Calculated properties

An O atom (bonded to 1 Ga and 3 Zn; 3.43 Å from the defect) at interstitial H (charge +1; as a hydroxyl; nearest metals Zn at 2.4 Å, Zn at 2.5 Å, Zn at 2.6 Å, Zn at 2.8 Å and Zn at 2.8 Å) in amorphous Ga-Zn oxide (Ga:Zn = 1:5) was studied in r²SCAN (remark: not checked against measurements; a learned potential made the glass; without the cell's charged background, about 0.2 eV higher per unit of positive charge; with the core hole its sign may differ), where its O 1s BE shift (initial state only) vs. mean O BE of the defect-free film equals 0.21 eV and its O 1s binding energy shift in the initial-state approximation, relative to the same atom without the defect equals -0.01 eV. An O atom (bonded to 3 Ga; 2.73 Å from the defect) at interstitial H (charge +1; as a hydroxyl; nearest metals Ga at 2.4 Å, Ga at 2.5 Å, Ga at 2.5 Å, Ga at 2.6 Å and Ga at 3.0 Å) in am-Ga2O3 was studied in r²SCAN (remark: not checked against measurements; a learned potential made the glass; without the cell's charged background, about 0.2 eV higher per unit of positive charge; with the core hole its sign may differ), where its O 1s BE shift (initial state only) vs. mean O BE of the defect-free film equals 0.29 eV and its O 1s binding energy shift in the initial-state approximation, relative to the same atom without the defect equals 0.17 eV. Within r²SCAN, an O atom (bonded to 2 Ga and 2 Zn; to 1 Ga and 2 Zn without the defect; 2.81 Å from the defect) at an O vacancy holding two H (charge +2; as one H on metal and a hydroxyl; the missing O was bonded to 2 In and 2 Zn; nearest metals In at 2.1 Å, In at 2.1 Å, Zn at 2.2 Å, Zn at 2.5 Å and Ga at 3.4 Å) in amorphous InGaZnO4 (cooled at 3 K/ps) (remark: not checked against measurements; a learned potential made the glass; without the cell's charged background, about 0.2 eV higher per unit of positive charge; with the core hole its sign may differ) is found to have an O 1s BE shift (initial state only) vs. mean O BE of the defect-free film of 0.26 eV and an O 1s binding energy shift in the initial-state approximation, relative to the same atom without the defect of 0.48 eV. An O atom (bonded to 2 In and 1 Zn; 2.89 Å from the defect) at an O vacancy (charge 0; the missing O was bonded to 1 In, 1 Ga and 1 Zn; nearest metals Ga at 1.6 Å, In at 1.6 Å, Zn at 2.0 Å, In at 3.3 Å and Zn at 3.4 Å) in amorphous indium gallium zinc oxide with an atomic ratio of In:Ga:Zn = 2:1:2 was studied in r²SCAN (remark: not checked against measurements; a learned potential made the glass; with the core hole its sign may differ), where its O 1s BE shift (initial state only) vs. mean O BE of the defect-free film equals 0.36 eV and its O 1s binding energy shift in the initial-state approximation, relative to the same atom without the defect equals 0.24 eV.